Computed values

* atomic H adsorbed on Ru(10-15) precovered with 5.9 CO per nm², 1.69 nm² cell: r2SCAN+rVV10//rev-vdW-DF2 (remark: the same calculation in rev-vdW-DF2 missed its lab check on clean surfaces; the clean surface's cell may differ in width) ΔE_ads relative to the clean surface (positive = weaker adsorption) 0.03 eV
* N on O's site near the interface of amorphous HfO2 on amorphous In3GaZn2O8, 6.4 Å into the amorphous In3GaZn2O8 from interface 1, at a site bonded to 1 Ga + 2 In + 1 Zn: HISS (remark: one site in one model; a metastable level in HSE06; the glass itself may hold the carrier; includes a wider rearrangement of the stack; the same calculation in HSE06 missed its lab check) (+2/+1) charge transition level above the a-In3GaZn2O8 VBM 3.04 eV, (+2/0) charge transition level above the a-In3GaZn2O8 VBM 2.48 eV